Computed values

formula, method, remark, energy difference between substitutional Si and the most stable state of Si there [eV], energy difference between the substitutional Si–vacancy pair on Al sites and the most stable state of Si there [eV], "relative energy of the Si interstitial or interstitialcy, referenced to the most stable Si state there [eV]"
Si diffusion along the Σ5(210)[001] STGB in fcc Al, GGA-PBEsol, the same calculation in r2SCAN missed its lab check, 0.03, 0.45, 0.00